zinc-blende GaAs (space group F-43m), (110) surface, 22.0 Å film by PBEsol → EA 4.17 eV [experiment: electron affinity 4.07 eV (single crystal, (110) face, photoelectric threshold minus gap)]